Within rev-vdW-DF2, the reaction RuO(Cp)* → RuO* + (Cp)* on Ru(10-15) (remark: the barrier may be too low, as DFT didn't follow the whole path) is found to have a Ru-C separation at the saddle point for the dissociating bond of 2.59 angstrom, an abs(ν_imag) at the TS, rigid slab of 62 1/cm, a net QTAIM charge on the adsorbate in the transition state of -0.91 e and an E_ZPE(TS) − E_ZPE(IS) of -0.05 eV.